Computed values

[DFT-PBEsol] CaAg5 in F-43m: phonon-limited resistivity at 300 K = 12 μΩ cm
[DFT-PBEsol] GaAlNAs in P222_1: phonon-limited resistivity at 300 K = 67 μΩ cm